r²SCAN predicts that an O atom (neighbours Ga at 1.79 Å (which has 3 O), Ga at 1.88 Å (5 O), In at 2.26 Å (6 O); 3.21 Å from the defect) at an O vacancy (charge +1; the missing O was bonded to 2 Ga and 2 Zn; nearest metals Ga at 1.8 Å, Zn at 2.0 Å, Zn at 2.3 Å, Ga at 2.4 Å and Ga at 3.6 Å) in amorphous phase of InGaZnO4 (3 K/ps quench) (remark: not checked against measurements; a learned potential made the glass; this form is never the stable one in HSE06) has an isotropic ¹⁷O hyperfine coupling of -49.8 MHz, a principal ¹⁷O hyperfine value (smallest in size) of -39.6 MHz, a principal ¹⁷O hyperfine value (middle in size) of -40.0 MHz and a principal ¹⁷O hyperfine value (largest in size) of -69.7 MHz.